DFT results

ordered Mg₀.₂₅Zn₀.₇₅F₂ (space group Cm), n-type conduction; r²SCAN + spin-orbit coupling; maximum S²σ/τ at 300 K 3.0 ×10¹⁰ W/(m K² s); maximum S²σ/τ at 600 K 8.5 ×10¹⁰ W/(m K² s); maximum S²σ/τ at 900 K 15 ×10¹⁰ W/(m K² s)
ScTiSbO6 (space group P-31c), at 300 K; r²SCAN; phonon frequency below which 50% of the heat is carried for a grain size of 100 nm 93 1/cm; phonon frequency below which 90% of the heat is carried for a grain size of 100 nm 272 1/cm
AgZn₂GaTe₄ (space group I4̄2m); HSE06 + spin-orbit coupling; n_i(900 K) 1.5e+15 per cm³
K(HF)(H2PO4) (space group P21/c), holes; r²SCAN + spin-orbit coupling (remark: The holes are so heavy that they may hop rather than move in bands, which the calculation assumes); S (900 K, doping 1e+18 cm⁻³) 895 uV/K; S (900 K, doping 1e+19 cm⁻³) 697 uV/K; S (900 K, doping 1e+20 cm⁻³) 499 uV/K; S (900 K, doping 1e+21 cm⁻³) 300 uV/K
In3AlSb4 (space group P-43m); r²SCAN + spin-orbit coupling (remark: The undoped crystal's own electrons and holes change the coefficient by 10 μV/K or more up to 10¹⁸ per cm³ at 600 K and up to 10¹⁹ at 900 K, and the second set's often at heavier doping and lower temperature too. Those values, of which some even have their sign reversed, hang on the gap, and on giving electrons and holes the same relaxation time. r2SCAN usually makes a gap too narrow. HSE06 gives these bands a gap of 0.60 eV); relaxation-time-normalized electrical conductivity of the undoped crystal at 300 K 0.00055 ×10¹⁸ per Ω m s; relaxation-time-normalized electrical conductivity of the undoped crystal at 600 K 0.060 ×10¹⁸ per Ω m s; relaxation-time-normalized electrical conductivity of the undoped crystal at 900 K 0.34 ×10¹⁸ per Ω m s
PMCA CZTS, evaluated at temperature T = 300 K; r²SCAN; 50% thermal conductivity accumulation frequency 40 1/cm; 90% thermal conductivity accumulation frequency 84 1/cm
SbSe₂ (space group C2/m), evaluated at temperature T = 300 K; r²SCAN+rVV10; 50% thermal conductivity accumulation frequency 36 1/cm; 90% thermal conductivity accumulation frequency 97 1/cm
BiSbS₃ (space group Pnma), n-type conduction; r²SCAN + spin-orbit coupling (remark: The undoped crystal's own electrons and holes change the coefficient by 10 μV/K or more up to 10¹⁸ per cm³ at 900 K, and the second set's often at heavier doping and lower temperature too. Those values hang on the gap, and on giving electrons and holes the same relaxation time. r2SCAN usually makes a gap too narrow. HSE06 gives these bands a gap of 1.39 eV); maximum S²σ/τ at 300 K 6.4 ×10¹⁰ W/(m K² s); maximum S²σ/τ at 600 K 13 ×10¹⁰ W/(m K² s); maximum S²σ/τ at 900 K 17 ×10¹⁰ W/(m K² s)